Simulation summary

1. Mg6Ir2Au [P-3m1]: r2SCAN magnitude of e²qQ/h at the Au site 33.8 MHz, highest nuclear quadrupole resonance frequency of gold 16.9 MHz
2. K2AuVSe4 [Fddd]: r2SCAN+rVV10 magnitude of e²qQ/h at the Au site 159 MHz, highest nuclear quadrupole resonance frequency of gold 79.8 MHz